Formula & Case & Method & Remark & Result \\
\hline
initially clean amorphous InGaZnO₄ after adsorption of 1.7 HF/nm² & in-plane supercell area: 1.16 nm2 & r2SCAN+rVV10 & a rebuilt layer, which a real surface needn't reach; from a provisional projection; one patch of a glass that a learned potential made & initial mean ICOHP of intact In–O backbonds, surface In later bonded to 1 added F -4.69 eV; final-state average ICOHP of the unbroken back bonds to O of surface In atoms having 1 added F neighbours -4.30 eV \\
initially bare m-HfO₂(-111) after substitution of 6.9 O/nm² by 2 Br per O removed & in-plane supercell area: 1.31 nm2 & r2SCAN+rVV10 & a rebuilt layer, which a real surface needn't reach; from a provisional projection & initial mean ICOHP of intact Hf–O backbonds, surface Hf later bonded to 2 added Br -4.48 eV; final-state average ICOHP of the unbroken back bonds to O of surface Hf atoms having 2 added Br neighbours -5.04 eV \\